Calculated properties

AlBAsSb (11-20) [R3m, rhombohedral], 7.8-Å-thick slab
functional: r²SCAN+D3(BJ)
remark: doubtful: it includes the strain energy of another functional's geometry
surface energy: 1.00 J/m²

t-zirconium dioxide (100), 21.7-Å-thick slab
functional: MACE-MPA-0 (machine-learned potential)
surface energy: 0.77 J/m²
measured: ZrO2 (tetragonal, P42/nmc): mean surface energy 0.9 J/m² (nanostructure, surface enthalpy, nanocrystalline samples, area from XRD crystallite size, oxide melt solution calorimetry)

Si$_2$N$_2$O (disilicon dinitride oxide) [Cmc2$_1$, orthorhombic], (010) facet, 5.5-Å-thick slab
functional: PET-OMAD-S+D3(BJ) (machine-learned potential)
surface energy: 2.38 J/m²

VC [P-6m2], (11-20) surface, 8.4 Å film
functional: MACE-MPA-0 (machine-learned potential)
surface energy: 3.07 J/m²
measured: VC (Fm-3m): mean surface energy 1.35 J/m²

MnNaP (100) [P4/nmm, tetragonal], 7.5-Å-thick slab
functional: DFT (PBE)
surface energy: 0.95 J/m²

NiFe$_2$ (0001) [P-3m1, trigonal], 12.3-Å-thick slab
functional: EAM (force field)
surface energy: 1.89 J/m²

NbTa$_5$N$_6$ (10-10) [P-62m, hexagonal], 9.0-Å-thick slab
functional: DFT (PBEsol)
surface energy: 3.55 J/m²

CoLiOSe (11-20) [R3m, rhombohedral], 4.7-Å-thick slab
functional: DFT (PBEsol)
surface energy: 0.99 J/m²